First-principles data

| compound | theory | Ev(film) - Ev(substrate) [eV] | Ec(film) - Ec(substrate) [eV] |
|---|---|---|---|
| SnO2(101)/TeO2(101) heterojunction, lattice match 2 | r2SCAN+rVV10 with HSE06 band edges | -0.743 | -2.02 |
| RbF(100)/ZnAs2(100) heterojunction | r2SCAN+rVV10 with HSE06 band edges | -5.06 | 1.80 |
| BeO(10-10)/MgF2(110) heterojunction, lattice match 2 | r2SCAN+rVV10 with HSE06 band edges | 2.32 | 2.29 |
| Cs2PtC2(10-10)/As2O5(100) heterojunction | r2SCAN+rVV10 with HSE06 band edges | 2.18 | -0.0943 |
| LiF(100)/RbO(013) heterojunction, lattice match 3 | r2SCAN+rVV10 with HSE06 band edges | -7.27 | 1.08 |
| monoclinic Ga2O3(100)/InP(100) heterojunction | r2SCAN+rVV10 with HSE06 band edges | -3.11 | -0.327 |
| KF(100)/Ba2ZrS4(001) heterojunction | r2SCAN+rVV10 with HSE06 band edges | -4.28 | 2.76 |
| NaCl(100)/SrWO4(001) heterojunction | r2SCAN+rVV10 with HSE06 band edges | 0.236 | 0.972 |
| MgBr2(0001)/Cs2HgO2(101) heterojunction | r2SCAN+rVV10 with HSE06 band edges | -3.85 | -1.80 |
| SnO2(101)/As2SO6(001) heterojunction | r2SCAN+rVV10 with HSE06 band edges | -1.10 | -3.97 |
| KMgF3(100)/t-HfO2(001) heterojunction | r2SCAN+rVV10 with HSE06 band edges | -1.86 | 1.64 |
| BaF2(111)/t-ZrO2(001) heterojunction, lattice match 3 | r2SCAN+rVV10 with HSE06 band edges | -2.58 | 0.563 |